An interstitial Ca atom (Ca_i) in elemental silicon (charge +1, spin 1/2, about C3v symmetry, nucleus: Si with 4 Si at 2.35 to 2.36 Å, 8.07 Å from the atom with the most spin, mean of 6 alike) was studied in PBEsol on HSE06 geometries (remark: probably depends on the cell's size; the isotropic part lacks core polarization), where its ²⁹Si isotropic hf coupling (A_xx + A_yy + A_zz)/3 equals -15.4 MHz and its anisotropic ²⁹Si hyperfine constant b (A∥ = a + 2b) equals -0.13 MHz.
Within r2SCAN, an O atom (bonded to 2 Ga and 1 Zn; 3.32 Å from the defect) at an O vacancy (charge +2; the missing O was bonded to 1 Ga and 2 Zn; nearest metals Zn at 2.4 Å, Zn at 2.6 Å, Ga at 2.8 Å, Ga at 3.4 Å and Ga at 3.4 Å) in a-InGaZnO (In:Ga:Zn = 1:3:2) (remark: not checked against measurements; a learned potential made the glass; without the cell's charged background, about 0.2 eV higher per unit of positive charge; with the core hole its sign may differ) is found to have an initial-state O 1s core-level shift (CLS) from the mean O binding energy in the defect-free film of 0.33 eV and an initial-state chemical shift of the O 1s XPS binding energy from the same atom's defect-free value of 0.15 eV.